First-principles data

TiV2MoN4 (P-3m1, No. 164), ordered, space group P-3m1, 9% unlike pairs by SevenNet-l3i5 (machine-learned potential) => bulk modulus 242 GPa
TaCr4C5 (R-3m, No. 166) by PET-OMat-S (machine-learned potential) => bulk modulus 227 GPa
Li2AgIn (Fm-3m) by DFT-LDA => bulk modulus 59 GPa
Ga4AlBi5 (I-4, No. 82) by PET-MAD-S 1.6 (machine-learned potential) => bulk modulus 41 GPa